DFT results

When ordered Cd₀.₅Zn₀.₅Ga₂O₄ (F-43m, cubic) (ε_biax = -3.6% in the (110) plane) is calculated with HSE06@PBE, the computed band gap is 3.61 eV.